At the SevenNet-l3i5 (machine-learned potential) level, perovskite-type RbNbO3 (Amm2) shows an E_f of -2.4 eV/atom.